formula & space group & method & result \\
\hline
KCe2AgSe4 & Cmcm & r²SCAN+rVV10 & electrons per atom (filled shells, K 3p) 6.0; band centre from the valence band top (filled shells, K 3p) -14.22 eV; electrons per atom (filled shells, Ag 4d) 9.8; band centre from the valence band top (filled shells, Ag 4d) -4.57 eV; electrons per atom (filled shells, Ce 5d) 1.8; electrons per atom (filled shells, Ce 4f) 1.2 \\
Sc5Ru4Cu & P4/mmm & r²SCAN & nearest neighbours (Sc–Ru) 2.69 Å; nearest neighbours (Sc–Cu) 2.83 Å \\